When B1 Ca1 Pd3 (P4mm, no. 99) is calculated with PBEsol, the DOS within ~0.2 eV of E_F is 0.377 states/eV per atom, the Hill-averaged shear modulus G_H is 26.85 GPa, the Young's modulus E in the Hill approximation is 75.75 GPa, the second-order elastic constant C11 is 202.5 GPa, the second-order elastic constant C12 is 102.8 GPa and the second-order elastic constant C13 is 115.7 GPa. When Sc3InY2N6 (P3m1) is calculated with r2SCAN, the conduction-band effective mass is 0.37 mₑ. When V2 W1 (C2/m, no. 12) is calculated with PBEsol, the DOS within ~0.2 eV of E_F is 1.138 states/eV per atom, the Hill-averaged shear modulus G_H is 59.49 GPa, the Young's modulus E in the Hill approximation is 164.6 GPa, the VRH Poisson's ratio is 0.384, the polycrystalline longitudinal sound velocity is 5.248 km/s and the transverse sound velocity v_t of the polycrystalline aggregate is 2.282 km/s. We ran optB88-vdW on Al1 Pd1 Rh1 Zn1 (F-43m, no. 216) and found that its volume per atom is 14.0 Å³ per atom. When Bi1 F6 Ga1 (R-3, no. 148) is calculated with HSE06, the volume per atom is 16.5 Å³ per atom. We ran r2SCAN on ordered Mg0.25Cd0.5Hg0.25Se (I-42m, no. 121) and found that its ΔH_f is -0.81 eV/atom. We ran r2SCAN on Ag2 Ca1 Te2 (P-3m1, no. 164) and found that its volume per atom is 27.6 Å³ per atom. When Cu2 Ni1 Pt1 (P4/mmm, no. 123) (lattice fixed to that of Cu2NiCo) is calculated with HSE06, the spin polarisation of the electronic states near the Fermi level is -15.16 % and the largest on-site spin moment is 0.926 μ_B. When Al2 B5 N6 P1 (R3m, no. 160) is calculated with HSE12s (remark: doubtful), the calculated E_g is 0.21 eV. When ordered Ti2Se0.5S0.5 (P-6m2, no. 187) is calculated with PBEsol, the second-order elastic constant C44 is 96.76 GPa, the Drude plasma energy ħω_p averaged over directions is 1.571 eV, the ħω_p,ab is 1.870 eV, the c-axis Drude plasma frequency is 0.645 eV, the direction-averaged ρλ is 37.73 10⁻¹⁶ Ω m² and the basal-plane ρλ is 26.86 10⁻¹⁶ Ω m². We ran HSE06 on HfTiNb8 (Cmmm) (+4.5% biaxial strain in the (010) plane, other dimensions held) and found that its calculated E_g is 0.00 eV. We ran PBEsol on Mg2 O3 Zn1 (C2/m, no. 12) (remark: without LO-TO splitting) and found that its highest-frequency Γ mode without LO–TO splitting is 542 cm⁻¹. We ran PBEsol on Br2 Cl3 In3 Na2 (Cm, no. 8) and found that its total (electronic + ionic) dielectric constant is 20.6. We ran r2SCAN on Cd1 K1 Na1 S2 Se2 Si1 (P1, no. 1) and found that its directionally averaged hole effective mass (harmonic mean) is 0.943 mₑ. We ran PBEsol on ordered Al2As0.5Sb0.5Bi (P2/m, no. 10) (at 0.5 GPa) and found that its frequency of the lowest Γ-point optical mode (negative values denote imaginary frequencies) is -31.09 cm⁻¹. When Rh6 V1 W1 (P4/mmm, no. 123) is calculated with PBEsol, the second-order elastic constant C33 is 480.5 GPa, the second-order elastic constant C44 is 217.8 GPa, the VRH Poisson's ratio is 0.252, the polycrystalline longitudinal sound velocity is 6.462 km/s, the transverse sound velocity v_t of the polycrystalline aggregate is 3.723 km/s and the Θ_D (elastic) is 515.9 K.